Computed values

| compound | case | method | remark | zero-field surface-normal polarization of the local structure at mid-thickness (cubic fluorite taken as P = 0) [μC/cm2] | D (mid-film) [μC/cm2] | out-of-plane strain ε_zz in the middle of the film (vs. bulk at the same in-plane lattice constants) [%] | mean bulk cation–anion polar displacement along the out-of-plane direction [Å] |
|---|---|---|---|---|---|---|---|
| Ru/o-Hf₀.₅Zr₀.₅O₂/Ru stack in short circuit ((111)-oriented Pca2_1 film, (0001)-oriented metal) | film of 6 cation layers, cation-ordered alloy, lattice-matched hcp Ru, sharp interfaces and one domain, cubic fluorite as the P = 0 reference, first metal plane of the top electrode made of Al, P down, away from the top interface | r²SCAN+rVV10 | not checked against measurements | 41.6 | 44.3 | 0.0 | 0.17 |
| ferroelectric o-phase (Pca21) ZrO₂ (001) layer between two grounded Ti-terminated TiN (111) contacts | 8 cation planes thick, rock-salt TiN strained to fit the film, abrupt single-domain model, polarization counted from cubic fluorite, with 1/2 N added for each outermost cation at its top interface, polarized toward the top interface | r²SCAN+rVV10 | not checked against measurements | 48.8 | 47.7 | 0.2 | 0.29 |